Simulation summary

FeGaNNi2 (P4/mmm); LDA (remark: doubtful: it includes the strain energy of another functional's geometry); energy of mixing ΔE_mix (reference states: Fe3GaN and Ni3GaN, both in space group Pm-3m) 11.60 meV/atom